Simulation summary

r2SCAN run on monoclinic Bi2Cu3O8 (P21/c) finished: DOS(E_F) (with SOC) = 0.33 per eV per atom
r2SCAN run on monoclinic PuWB3 (P21/m) finished: DOS(E_F) (with SOC) = 0.39 per eV per atom
r2SCAN run on trigonal Ta3V8Al (P3m1) finished: DOS(E_F) (with SOC) = 1.06 per eV per atom, E_coh (SOC) = 5.34 eV per atom
r2SCAN run on MgTiPt6 (P4/mmm) finished: DOS(E_F) (with SOC) = 0.69 per eV per atom, E_coh (SOC) = 5.45 eV per atom
r2SCAN run on monoclinic Zr3Bi (P21/m) finished: DOS(E_F) (with SOC) = 0.83 per eV per atom
r2SCAN run on tetragonal BaPtIn3 (P4/nmm) finished: DOS(E_F) (with SOC) = 0.53 per eV per atom
r2SCAN run on hexagonal LaMgTl (P-62m) finished: DOS(E_F) (with SOC) = 0.11 per eV per atom
r2SCAN run on MnCo5Pt6 (P2/m) finished: DOS(E_F) (with SOC) = 0.64 per eV per atom, E_coh (SOC) = 4.98 eV per atom
r2SCAN run on monoclinic Ta2VC3 (C2/m) finished: DOS(E_F) (with SOC) = 0.31 per eV per atom, E_coh (SOC) = 7.70 eV per atom
r2SCAN+rVV10 run on rhombohedral HgCdSe2 (R3m) finished: DOS(E_F) (with SOC) = 0.00 per eV per atom
r2SCAN run on Au3In (I4/mmm) finished: DOS(E_F) (with SOC) = 0.30 per eV per atom
r2SCAN run on Sc4C2Sb (Cmcm) finished: DOS(E_F) (with SOC) = 0.32 per eV per atom